Calculated properties

When AsIn3P2 (space group #21) is calculated with r²SCAN+SOC, the formation energy is -0.38 eV per atom. When Mg4STe3 (space group #8) (-1% (001) biaxial strain) is calculated with HSE06 hybrid DFT, the theoretical band gap is 2.80 eV. When F6KLiPt (space group #149) is calculated with r2SCAN meta-GGA, the volume is 15.3 Å³ per atom. We ran MACE-MPA-0 (machine-learned potential) on MoSe4V (space group #187) (remark: doubtful: it includes the strain energy of another functional's geometry) and found that its formation energy is -0.68 eV per atom. When BeCdS4Zn2 (space group #121) is calculated with DFT (PBEsol), the lowest optical phonon at the zone centre (negative if imaginary) is 78.78 cm⁻¹, the mean electronic relative permittivity is 6.031, the long-wavelength refractive index (mean over directions) is 2.456 and the birefringence (extraordinary less ordinary index) is -0.054. When Mg3AlGaSe6 (space group R3m) is calculated with MACE-MPA-0 (machine-learned potential), the lowest optical phonon at the zone centre (negative if imaginary) is 21.15 cm⁻¹. We ran DFT (PBEsol) on AlMg2Zn (space group #194) and found that its formation energy is 0.04 eV per atom. When tetrataenite (FeNi) is calculated with DFT (PBEsol), the net magnetic moment is 1.60 μB per atom. When Fe0.5Ni0.5 (alloy, Fm-3m) is measured, the saturation moment per atom is 1.56 μB (single crystal, 300 K, disordered, volume magnetization). When AuFe2Ni3 (space group #123) (lattice parameters set to Fe2Ni3Cu values) is calculated with PBEsol+SOC, the density of states within about 0.2 eV of the Fermi level is 0.707 states/eV per atom, the largest spin moment on one atom is 2.445 μB and the largest orbital moment on one atom, in size is 0.048 μB. We ran PET-OMAD-S (machine-learned potential) on Si9Sn (space group #44) and found that its elastic Debye temperature is 460.9 K. We ran LDA (VWN) on Co3Si (space group Pm-3m) (+1.5% biaxial strain in the (111) plane) and found that its density of states within about 0.2 eV of the Fermi level is 1.610 states/eV per atom, its mean Fermi velocity is 1.673 10⁵ m/s, its spin polarisation near the Fermi level is -35.77 % and its largest spin moment on one atom is 0.512 μB. When Cl6RbRe (space group #148) is calculated with DFT (PBEsol), the formation energy is -1.04 eV per atom.